Pu₂O₃ (diplutonium trioxide) in P3̄m1, uniaxially strained by +1.2% along [112̄0]
functional: PBEsol
lattice constant a: 3.718 angstrom
lattice constant c: 5.811 angstrom
crystallographic density Dx: 12.68 g/cm3
nearest-neighbor distance averaged over all atoms: 2.313 angstrom
shortest bond length from O to its first coordination sphere: 2.255 angstrom
longest center-to-vertex distance in the O coordination polyhedron: 2.588 angstrom
experiment: unstrained Pu2O3 (β, La2O3 type, P-3m1): a = 3.838, c = 5.917 Å (40 K, neutron powder diffraction); unstrained Pu2O3 (β, hexagonal, P-3m1): density 11.47 g/cm³

MnWP2 in P63/mmc
functional: PBEsol
mean atomic volume: 13 Å3/atom